Calculated properties

Within rev-vdW-DF2//r2SCAN+rVV10, a single-layer MoS2 sheet with 2.9 sulfur atoms removed per square nanometer and 2 O put in place of each (1.40 nm² surface cell) (remark: a rebuilt layer, which a real surface needn't reach; this coverage is unstable against its neighbours, or a lower structure was missed) is found to have a shift of the vacuum level from the unmodified surface (against the potential deep in the slab) of 0.26 eV.

A substitutional technetium impurity at the hafnium site in monoclinic hafnium dioxide (μ_tot(q = +2) = 1 μB, μ_tot(q = +1) = 2 μB) was studied in HSE06 (remark: such values missed their lab check), where its relaxation energy (charge +2, from the geometry of charge +1) equals 0.91 eV, its Huang Rhys factor (charge +2, from the geometry of charge +1) equals 22, its effective phonon energy (charge +2, along the +2/+1 configuration coordinate) equals 34 meV, its relaxation energy (charge +1, from the geometry of charge +2) equals 1.00 eV, its Huang Rhys factor (charge +1, from the geometry of charge +2) equals 25 and its effective phonon energy (charge +1, along the +2/+1 configuration coordinate) equals 34 meV.